Simulation summary

Calculations on the recoil ejection of GeH2 from the surface of hydrogen-terminated Si₀.₅Ge₀.₅ (100)-(2×1) with singly capped dimer atoms, modified by adding 2.4 × 10¹⁴ cm⁻² of HCl (kick along the outward normal to the group GeH2 as a whole, which has 2 Ge-Ge bonds to the surface and whose Ge lies 3.11 Å below the highest atom, 1.22 nm² cell at 0 K, one trajectory after a recoil of 5.174 eV) with r2SCAN molecular dynamics yield a GeH₂ kinetic energy perpendicular to the surface at 248.9 fs of 0.33 eV, a GeH₂ kinetic energy perpendicular to the surface at 304.2 fs of 0.33 eV and a GeH₂ kinetic energy perpendicular to the surface at 359.31 fs of 0.31 eV.